| formula | space group | method | onset of strong absorption (10 per μm) [eV] | reflectance at 589 nm [%] | refractive index at 589 nm | extinction coefficient at 589 nm | refractive index at 193 nm | extinction coefficient at 193 nm |
|---|---|---|---|---|---|---|---|---|
| BAl2N2As | P3m1 | PBEsol | 3.241 | 23.31 | 2.867 | 0.031 | 2.729 | 1.622 |
| NaLiRaSnS4 | I-4, no. 82 | r2SCAN | 3.592 | 15.51 | 2.300 | 0.000 | 2.190 | 1.603 |